Calculated properties

Within PBEsol+U, hexagonal MgCdZnSe3 in P63mc, No. 186 (at 6 gigapascals) is found to have a computed direct band gap of 1.290 eV.
Within DFT (r2SCAN), tetragonal MnNi5Al in P4/mmm, No. 123 (remark: not the ground state; doubtful) is found to have a VRH shear modulus G of 51.51 GPa, a polycrystalline Young's modulus (Hill) of 139.1 GPa, a highest Gamma-point phonon wavenumber of the calculated cell of 406.4 cm^-1, a ν_VRH of 0.350, a vL (polycrystal) of 5.498 km s⁻¹ and a S-wave velocity of the polycrystalline material of 2.642 km s⁻¹.
orthorhombic Pt2GeSn in Pmma, No. 51 was studied in r2SCAN+SOC (remark: doubtful: it includes the strain energy of another functional's geometry), where its energy relative to the Pmmn ordering equals 50.57 meV atom⁻¹.
orthorhombic Co2PtNi4 in Imm2, No. 44 was studied in hybrid DFT (HSE06), where its magnetization M equals 1.09 μ_B/atom.
Within PBEsol+SOC, monoclinic FeSi in P21/c, No. 14 (+1.6% uniaxial deformation along [100]) is found to have an average DOS within approximately ±0.2 eV of the Fermi level of 0.868 states/eV per atom, a max. atomic spin moment ms of 0.868 Bohr magnetons and a maximum on-site orbital magnetic moment (absolute value) of 0.026 Bohr magnetons.
cubic MnIrCoPb in F-43m, No. 216 was studied in hybrid DFT (HSE06), where its magnetization M equals 1.42 μ_B/atom.
Ga2Al4AsP5 in P3m1 was studied in M08-SO, where its computed direct band gap equals 4.875 eV.
Ba2Li6In in P-3m1 was studied in r2SCAN+D4+SOC, where its V/N equals 29.1 Å^3/atom.
Within MS-PBEl, tetragonal ZrNi2As2 in I4/mmm, No. 139 is found to have a V/N of 14.8 Å^3/atom.
orthorhombic Ga5N2P2As in Imm2, No. 44 (+1% uniaxial deformation along [010]) was studied in DFT (PBEsol) (remark: doubtful), where its mh* (harmonic average over directions) equals 0.144 m_e.
Within AM05, tetragonal Pb2Hg2ZnTe5 in I-4m2, No. 119 is found to have a V/N of 38.5 Å^3/atom.
Within hybrid DFT (HSE06), tetragonal Fe2CoGe in P4/mmm, No. 123 (remark: doubtful) is found to have a VRH shear modulus G of 71.64 GPa, a polycrystalline Young's modulus (Hill) of 181.9 GPa, a C11 of 182.7 GPa, a C12 of 101.5 GPa, a C13 of 99.89 GPa and a C33 of 218.2 GPa.
trigonal ZrTa5C3Ge3 in P3m1, No. 156 was studied in DFT (PBEsol), where its formation energy equals 0.14 eV/atom.
Within r2SCAN+SOC, trigonal Fr3HBr2 in P-3m1, No. 164 (remark: doubtful) is found to have a mh* (harmonic average over directions) of 7.811 m_e.
Within SevenNet-l3i5 (machine-learned potential), orthorhombic Mg3GaSn4 in Pmmm, No. 47 (-0.5% biaxial strain parallel to (001)) is found to have a V/N of 24.2 Å^3/atom.
Sc2IrCo in Fm-3m was studied in DFT (PBEsol), where its V/N equals 15.5 Å^3/atom.
Within MS-PBEl, Sr2AgAuO4 in C2/m is found to have a V/N of 16.2 Å^3/atom.
tetragonal Y2Ni4AlGe3 in P-4m2, No. 115 was studied in DFT (PBEsol), where its bulk elastic modulus equals 135 GPa.
monoclinic FeNi2Te4 in C2/m, No. 12 (+1% equibiaxial strain in (100), other strain components zero) was studied in DFT (PBEsol), where its nearest-neighbor distance averaged over all atoms equals 2.566 Å, its distance from nickel to the closest atom in its first coordination shell equals 2.557 Å and its longest Ni–X distance (X = first-shell neighbor) equals 2.741 Å.
Within PBEsol+SOC, tetragonal ScIrSi3 in I4mm, No. 107 is found to have an average DOS within approximately ±0.2 eV of the Fermi level of 0.325 states/eV per atom.
hexagonal Ba6AlBiSb in P-6, No. 174 was studied in vdW-DF, where its average DOS within approximately ±0.2 eV of the Fermi level equals 0.939 states/eV per atom.
hexagonal Sc3SnP2 in P63/mmc, No. 194 was studied in DFT (PBEsol), where its V/N equals 20.1 Å^3/atom.
PtMoO4 in P2/c (on the lattice of NiMoO4) was studied in PBEsol+DMFT, where its computed band-gap energy equals 0.00 eV.
Within DFT-LDA, hexagonal NaAuSe in P63/mmc, No. 194 is found to have a C44 of 8.86 GPa, a ν_VRH of 0.377, a vL (polycrystal) of 2.884 km s⁻¹, a S-wave velocity of the polycrystalline material of 1.281 km s⁻¹ and a Debye characteristic temperature from elastic data of 154.7 K.
tetragonal Mg2AgAlTe4 in I-42m, No. 121 (-0.5% biaxial strain parallel to (100)) was studied in DFT (r2SCAN), where its V/N equals 32.1 Å^3/atom.
Fe4As5O13 in P-1 was studied in DFT (r2SCAN) (remark: not the ground state), where its max. atomic spin moment ms equals 4.019 Bohr magnetons.
Within SevenNet-0+D3(BJ) (machine-learned potential), tetragonal Rb2AgNbO4 in I-42m, No. 121 is found to have a V/N of 21.0 Å^3/atom.
V3Fe2Pt in P3m1 was studied in OFR2 (remark: doubtful), where its magnetization M equals 0.41 μ_B/atom.
Within DFT (PBEsol), hexagonal ZnAuSb in P63mc, No. 186 is found to have an average DOS within approximately ±0.2 eV of the Fermi level of 0.382 states/eV per atom.
Within DFT (PBEsol), tetragonal Pt5AgSi in P4/mmm, No. 123 is found to have an average DOS within approximately ±0.2 eV of the Fermi level of 0.749 states/eV per atom, a VRH shear modulus G of 69.50 GPa, a polycrystalline Young's modulus (Hill) of 189.5 GPa, a C11 of 300.7 GPa, a C12 of 220.5 GPa and a C13 of 184.2 GPa.
Within MACE-MPA-0 (machine-learned potential), Mn2Ag3 in I4/mmm (remark: not the ground state) is found to have a V/N of 17.0 Å^3/atom.
orthorhombic Ti5Si in Cmmm, No. 65 (at 5 gigapascals) was studied in MACE-MPA-0 (machine-learned potential), where its V/N equals 15.5 Å^3/atom.